Calculated properties

* 4H-silicon carbide, chlorine replacing carbon (Cl$_\text{C}$), 4H, hex. C site, net charge +3, excl. free-carrier scattering, orientation avg.: HSE06 (partly with r²SCAN force constants) + T-matrix and Boltzmann transport (remark: the same calculation in r2SCAN missed its lab check on dopants that give free carriers; the defect's scattering is probably a little low; from a small supercell, whose images affect the defect strongly) defect concentration for a 10% reduction in lattice thermal conductivity at 300 K 5.5e+18 cm⁻³, defect concentration for a 50% reduction in lattice thermal conductivity at 300 K 1.1e+20 cm⁻³